Computed values

According to DFT (r2SCAN), CsCl-type YZn has a phonon free energy at 50 K of 20 meV/atom, a phonon free energy at 100 K of 14 meV/atom, a phonon free energy at 200 K of -12 meV/atom, a phonon free energy at 298 K of -50 meV/atom, a phonon free energy at 600 K of -211 meV/atom and a phonon free energy at 1000 K of -483 meV/atom.
According to r2SCAN+rVV10, monoclinic C$_4$H$_8$BNaO$_4$ (C2/c) has a phonon free energy at 50 K of 207 meV/atom, a phonon free energy at 100 K of 206 meV/atom, a phonon free energy at 200 K of 200 meV/atom, a phonon free energy at 298 K of 191 meV/atom, a phonon free energy at 600 K of 143 meV/atom and a phonon free energy at 1000 K of 44 meV/atom.
According to DFT (r2SCAN), cubic Cu$_7$Pt (Fm$\bar{3}$m) has a phonon free energy at 50 K of 30 meV/atom, a phonon free energy at 100 K of 27 meV/atom, a phonon free energy at 200 K of 8 meV/atom, a phonon free energy at 298 K of -21 meV/atom, a phonon free energy at 600 K of -154 meV/atom and a phonon free energy at 1000 K of -390 meV/atom.
At the DFT (r2SCAN) level, hexagonal DyPbPd (P$\bar{6}$2m) shows a phonon free energy at 50 K of 16 meV/atom, a phonon free energy at 100 K of 8 meV/atom, a phonon free energy at 200 K of -23 meV/atom, a phonon free energy at 298 K of -65 meV/atom, a phonon free energy at 600 K of -241 meV/atom and a phonon free energy at 1000 K of -534 meV/atom.
At the DFT (r2SCAN) level, CuAl2-type AgIn$_2$ shows a phonon free energy at 50 K of 13 meV/atom, a phonon free energy at 100 K of 3 meV/atom, a phonon free energy at 200 K of -33 meV/atom, a phonon free energy at 298 K of -81 meV/atom, a phonon free energy at 600 K of -272 meV/atom and a phonon free energy at 1000 K of -586 meV/atom.
At the r2SCAN+U level, cavoite (CaO$_7$V$_3$) shows a phonon free energy at 50 K of 75 meV/atom, a phonon free energy at 100 K of 73 meV/atom, a phonon free energy at 200 K of 65 meV/atom, a phonon free energy at 298 K of 50 meV/atom, a phonon free energy at 600 K of -30 meV/atom and a phonon free energy at 1000 K of -190 meV/atom.
According to r2SCAN+U, orthorhombic O$_5$PW (P2$_1$2$_1$2$_1$) has a phonon free energy at 50 K of 88 meV/atom, a phonon free energy at 100 K of 87 meV/atom, a phonon free energy at 200 K of 79 meV/atom, a phonon free energy at 298 K of 65 meV/atom, a phonon free energy at 600 K of -10 meV/atom and a phonon free energy at 1000 K of -161 meV/atom.
According to DFT (r2SCAN), rhombohedral KO$_{12}$Sb$_3$Zn$_4$ (R3) has a phonon free energy at 50 K of 66 meV/atom, a phonon free energy at 100 K of 65 meV/atom, a phonon free energy at 200 K of 55 meV/atom, a phonon free energy at 298 K of 38 meV/atom, a phonon free energy at 600 K of -50 meV/atom and a phonon free energy at 1000 K of -221 meV/atom.
At the DFT (r2SCAN) level, tetragonal BeS$_2$Zn (I$\bar{4}$2d) shows a phonon free energy at 50 K of 56 meV/atom, a phonon free energy at 100 K of 55 meV/atom, a phonon free energy at 200 K of 44 meV/atom, a phonon free energy at 298 K of 26 meV/atom, a phonon free energy at 600 K of -69 meV/atom and a phonon free energy at 1000 K of -252 meV/atom.
At the r2SCAN+U level, LaNiO3 (R-3c) shows a phonon free energy at 50 K of 55 meV/atom, a phonon free energy at 100 K of 53 meV/atom, a phonon free energy at 200 K of 43 meV/atom, a phonon free energy at 298 K of 24 meV/atom, a phonon free energy at 600 K of -72 meV/atom and a phonon free energy at 1000 K of -256 meV/atom.
At the DFT (r2SCAN) level, pyrochlore O$_7$Y$_2$Zr$_2$ shows a phonon free energy at 50 K of 60 meV/atom, a phonon free energy at 100 K of 58 meV/atom, a phonon free energy at 200 K of 48 meV/atom, a phonon free energy at 298 K of 29 meV/atom, a phonon free energy at 600 K of -66 meV/atom and a phonon free energy at 1000 K of -247 meV/atom.
At the DFT (r2SCAN) level, Ba3Ga3NbSi2O14 (P321) shows a phonon free energy at 50 K of 71 meV/atom, a phonon free energy at 100 K of 69 meV/atom, a phonon free energy at 200 K of 59 meV/atom, a phonon free energy at 298 K of 41 meV/atom, a phonon free energy at 600 K of -48 meV/atom and a phonon free energy at 1000 K of -221 meV/atom.